{"formula": "InLaO4Sr", "sg": "I4mm, #107", "xc": "DFT-PBEsol", "formation energy [eV/atom]": -2.59}
{"formula": "FeNaO6Y2", "sg": "R-3, #148", "case": "-1.5% [0001] uniaxial strain", "xc": "DFT-r2SCAN", "mean electron effective mass [m_e]": 1.87}
{"formula": "CuAl", "sg": "Fd-3m", "xc": "DFT (LDA)", "remark": "without LO-TO splitting", "highest zone-center phonon frequency [cm-1]": 342}
{"formula": "GeHfO8TiZr", "sg": "I-4, #82", "case": "+1.5% [001] uniaxial strain", "xc": "PET-MAD-S 1.6 (machine-learned potential)", "energy relative to the unstrained cell [meV/atom]": 2.083, "uniaxial stress, positive in tension [GPa]": 4.046}
{"formula": "SSeZn2", "sg": "P3m1, #156", "case": "+1.5% [11-20] uniaxial strain", "xc": "DFT-PBE", "mean transverse strain [%]": -0.426}
{"formula": "HfSiC2", "sg": "R3m", "case": "+3% biaxial strain in the (0001) plane", "xc": "DFT-PBEsol", "lattice constant a [Å]": 3.381, "lattice constant c [Å]": 65.52, "density [g/cm³]": 7.085, "mean distance to the nearest neighbour [Å]": 1.987, "shortest distance from Hf to its first shell of neighbours [Å]": 2.104, "longest distance from Hf to its first shell of neighbours [Å]": 2.202}
{"formula": "O8Si3Ti", "sg": "P3m1, #156", "case": "ε_biax = +3% in the (10-10) plane", "xc": "DFT-r2SCAN", "remark": "doubtful", "energy relative to the unstrained cell [meV/atom]": 20.16}
{"formula": "TiMoSe4", "sg": "P-6m2", "xc": "PBE+D3(BJ)", "density [g/cm³]": 6.259, "mean distance to the nearest neighbour [Å]": 2.540, "lattice constant a [Å]": 3.357, "lattice constant c [Å]": 12.50, "mean distance from the Ti site to its 6 nearest neighbours [Å]": 2.538}